First-principles data

TaTe2 (tantalum(IV) telluride) (#194), wavelength: 633, thickness: 10 by r2SCAN → least plasma energy over polarisations 2.07 eV, ratio of the second-greatest to the greatest of the three principal plasma energies 1, reflectance at 633 nm 32 %, plasmonic quality −ε1/ε2 at 633 nm 0.00, lightness L* 65, redness a* -1
Ga4SiSb2Te (#121) by r2SCAN+rVV10 → lattice thermal conductivity in its best direction at 300 K by the Boltzmann equation in r2SCAN 13.93 W/(m K)
GdRuGa3 (#221) by r2SCAN+rVV10 → shear modulus 68 GPa, Young's modulus 173 GPa
MnPd4 (I4/m), (310) surface by r2SCAN → surface energy 1.73 J/m²
Cu2MgSnTe4 (#121) by r2SCAN+rVV10 → density 5.48 g/cm³, energy above competing phases 28 meV/atom, cohesive energy 3.28 eV/atom
Nb2VC2 (#160) by r2SCAN → bulk modulus 245 GPa
Li8Pb3 (#166) by r2SCAN+rVV10, for the best-conducting or the mean polarisation (remark: above a zero of ε1 at 1.88 eV that is too damped to count) → energy of the lowest plasmon for the best-conducting or the mean polarisation 11.66 eV
RbSr2BiO5(011) (#71) by r2SCAN → ionization energy 3.91 eV
aluminate sodalite Sr4Al6O12Se by r2SCAN+rVV10 → bulk modulus 89 GPa
YSc4Zr (#38) by PBEsol → shear modulus 33 GPa, Young's modulus 83 GPa
Bi2Sb2Se3 (#166) by r2SCAN+D4 → bulk modulus 33 GPa
Ag3Nb7O19 (#176) by HSE06 → computed least direct gap 2.79 eV, computed band gap with spin-orbit coupling 2.41 eV
m-zirconium(IV) oxide, gap: HSE06, wavelength: 589, thickness: 500 by r2SCAN with independent particles and HSE06's gap, at 589 nm → refractive index at 589 nm, if that lies below the direct gap 2.152, birefringence at 589 nm, if that lies below the direct gap 0.085
Hf5NiSb3 (#193) by Ziman's formula (on r2SCAN's electron-phonon coupling, with PBEsol's spin-orbit correction) → rise of the phonon-limited resistivity with temperature at 300 K in r2SCAN, with any correction for spin-orbit coupling 0.350 % per K
AuSbF6 (#2) by r2SCAN → shear modulus 5 GPa, Young's modulus 14 GPa
full-Heusler Ni2HfSn by r2SCAN, for the best-conducting or the mean polarisation (remark: above a zero of ε1 at 0.76 eV that is too damped to count) → energy of the lowest plasmon for the best-conducting or the mean polarisation 17.81 eV